Calculations on a Fe interstitial defect in β-Si<sub>3</sub>N<sub>4</sub> (charge -2, spin 1, about Cs symmetry, nucleus: Si with 4 N at 1.80 to 1.82 Å and 1 Fe at 2.42 Å, 2.42 Å from the atom with the most spin) with PBEsol on HSE06 geometries yield a Voronoi spin population of the atom of -0.030 electrons.
Calculations on substitutional Rh in Si (charge 0, spin 1/2, about C3v symmetry, nucleus: Si with 4 Si at 2.35 to 2.36 Å, 5.88 Å from the atom with the most spin, mean of 3 alike) with DD-PBE0 on HSE06 geometries (remark: sensitive to the k-mesh) yield a Voronoi spin population of the atom of 0.011 electrons.
Calculations on Cr on the Si site in 4H-SiC (4H polytype, charge 0, spin 1, on the quasi-cubic site of Si, about C3v symmetry, nucleus: Si with 4 C at 1.88 to 1.90 Å, 3.12 Å from the atom with the most spin, mean of 3 alike) with PBEsol on HSE06 geometries yield a Voronoi spin population of the atom of 0.011 electrons.
Calculations on Al on the Hf site in HfO<sub>2</sub> in Pca2<sub>1</sub>, No. 29 (charge +1, spin 1, about C1 symmetry, nucleus: Hf with 7 O at 2.08 to 2.22 Å, 2.16 Å from the atom with the most spin) with r2SCAN on HSE06 geometries (remark: a lower, rearranged state exists; the electron may be partly the host's own) yield a Voronoi spin population of the atom of -0.013 electrons.
Calculations on Nb on Si's site in α-quartz SiO2 in P3221 (charge -1, spin 1, about C2 symmetry, nucleus: Si with 4 O at 1.58 to 1.63 Å, 3.17 Å from the atom with the most spin, mean of 2 alike) with HSE06 yield a Voronoi spin population of the atom of 0.003 electrons, a local s-channel spin population (PAW-sphere projection) of 0.002 electrons, a N<sub>p</sub>↑ − N<sub>p</sub>↓ in the atom's PAW sphere of 0.002 electrons and a d-projected spin magnetization within the atom's PAW sphere of 0.001 electrons.
Calculations on a pair made of a N monovacancy and P on the N site in GaN (charge 0, spin 1/2, about Cs symmetry, nucleus: P with 4 Ga at 2.21 to 2.26 Å, part of the defect, 3.57 Å from the atom with the most spin) with r2SCAN on HSE06 geometries yield a Voronoi spin population of the atom of -0.005 electrons.
With r2SCAN on HSE06 geometries, we obtain for Si on the Sn site in rutile SnO<sub>2</sub> (charge +1, spin 1/2, about C2v symmetry, nucleus: Sn with 6 O at 2.06 to 2.11 Å, 4.85 Å from the atom with the most spin) a Voronoi spin population of the atom of -0.001 electrons.
With HSE06, we obtain for a vacancy of O next to a vacancy of Zr in HfZrO4 in Pc (polar orthorhombic phase, Hf and Zr in alternate (001) planes, charge -3, spin 1/2, on the O site with 1 Hf and 2 Zr at a mean 2.11 Å, about C1 symmetry, nucleus: Hf with 7 O at 2.03 to 2.28 Å, 3.5 Å from the atom with the most spin) a Voronoi spin population of the atom of 0.009 electrons, a local s-channel spin population (PAW-sphere projection) of 0.001 electrons and a d-projected spin magnetization within the atom's PAW sphere of 0.007 electrons.
Calculations on a lattice vacancy in Ge (at the measured lattice, charge -2, spin 1, about C3v symmetry, nucleus: Ge with 4 Ge at 2.45 to 2.51 Å, 2.51 Å from the atom with the most spin, mean of 6 alike) with PBEsol on HSE06 geometries (remark: the ground state is unsure; probably depends on the cell's size; sensitive to the k-mesh) yield a Voronoi spin population of the atom of 0.048 electrons.
Calculations on Fe on Si's site in Si2N2O in Cmc21 (charge -1, spin 5/2, about C1 symmetry, nucleus: Fe with 1 O at 1.82 Å and 3 N at 1.89 to 1.91 Å, part of the defect and with the most spin) with HSE06 yield a Voronoi spin population of the atom of 4.158 electrons, a local s-channel spin population (PAW-sphere projection) of 0.015 electrons, a N<sub>p</sub>↑ − N<sub>p</sub>↓ in the atom's PAW sphere of 0.088 electrons and a d-projected spin magnetization within the atom's PAW sphere of 3.982 electrons.
With PBEsol on HSE06 geometries, we obtain for F on the O site in C-type Y<sub>2</sub>O<sub>3</sub> (charge 0, spin 1/2, about C1 symmetry, nucleus: Y with 5 O at 2.21 to 2.37 Å and 1 F at 2.60 Å, with the most spin) (remark: this charge is never the stable one) a Voronoi spin population of the atom of 0.208 electrons.
With DD-PBE0 on HSE06 geometries, we obtain for a pair made of a Si monovacancy and P on the Ge site in zinc-blende SiGe (an ordered alloy, charge -2, spin 1/2, about Cs symmetry, nucleus: Ge with 3 Si at 2.42 to 2.47 Å, with the most spin, mean of 2 alike) a Voronoi spin population of the atom of 0.180 electrons.